Simulation summary

Crystal, Space group, Case, Theory, Remark, Result, measured
Bi2Te2Se, #11, -, r²SCAN, -, heat of formation -0.2 eV atom⁻¹, Bi2Te2Se (R-3m): formation enthalpy = -112 kJ/mol
InCuHfSeS2, P21/m, -, HSE06, doubtful: it includes the strain energy of another functional's geometry, enthalpy of mixing ΔH_mix from the P21/m end members InCuHfSe3 and InCuHfS3 12.73 meV atom⁻¹, -
TiIrZn2, F-43m, "(110) surface, 12.9 Å film", optPBE-vdW, -, theoretical bandgap energy 0.0 eV, -
Al5P2As2Sb, #8, "Te atom occupying a P lattice site (site 1 of 2), 1 of 10 replaced", LDA, -, theoretical largest eigenvalue gap in the neighborhood of the Fermi level 0.886 eV; theoretical energy of the lowest unoccupied state relative to the highest occupied state 0.000 eV, -
Ag2ZnGeTe4, #121, "neutral Zn-on-Ge antisite, 32 atoms per supercell", LDA, -, electronic DOS in a window of about ±0.4 eV centered on the Fermi energy 0.367 states/eV per atom, -
Al8Ge, #139, "Zn atom occupying an Al lattice site (next to 11 Al and 1 Ge), 1 of 24 replaced", GGA-PBEsol, -, electronic DOS in a window of about ±0.4 eV centered on the Fermi energy 0.440 states/eV per atom, -
(010) MgHgS2 surface, #33, 8.1 Å thick layer, r²SCAN, -, ionization potential 6.4 eV, -
Eu2Se3S, #44, -, GGA-PBEsol, -, electronic DOS in a window of about ±0.4 eV centered on the Fermi energy 1.639 states/eV per atom; spin polarization around the Fermi energy 87.26 %; max. atomic spin moment ms 6.280 Bohr magnetons; enthalpy of mixing ΔH_mix from the Immm end members EuSe2 and EuS2 21.65 meV atom⁻¹, -
(10-10) Y3Zn2Ga surface, #164, 8.6 Å thick layer, vdW-DF, -, vacuum work function 2.8 eV, -
gallium monoselenide, -, "neutral Se-on-Ga antisite in a sheet, 36-atom supercell, Ga-rich conditions", GGA-PBEsol, -, formation energy 4.0 eV, -
wurtzstannite copper zinc tin sulphide, -, "Pb atom occupying a Sn lattice site, 1 of 4 replaced", GAM, doubtful: it includes the strain energy of another functional's geometry, substitutional energy 1.1 eV, -
(001) HfGaAl surface, #129, 14.0 Å thick layer, GGA-PBEsol, -, vacuum work function 4.2 eV, -
(10-11) Mo3N2 surface, #167, 8.3 Å thick layer, r²SCAN, -, theoretical bandgap energy 0.0 eV, -
CrGaSe3, #36, "2D slab, thickness 1 layer", r²SCAN+rVV10, -, energy of cleavage 0.3 J m⁻², -
lithium borocarbide, #194, -, rSCAN, -, theoretical largest eigenvalue gap in the neighborhood of the Fermi level 1.061 eV; theoretical energy of the lowest unoccupied state relative to the highest occupied state 1.061 eV, -
YSc4, #12, "neutral Sc monovacancy, 30-atom supercell, Y-rich conditions", PET-OMat-S (machine-learned potential), -, formation energy 1.6 eV, -